Formula; Space group; Method; Remark; Energy of mixing from In2GaAl2N5 and Sc2GaAl2N5 in the I-4m2 structure [meV/atom]
ScInGaAl2N5; C2221; r2SCAN+rVV10; doubtful: it includes the strain energy of another functional's geometry; -8.994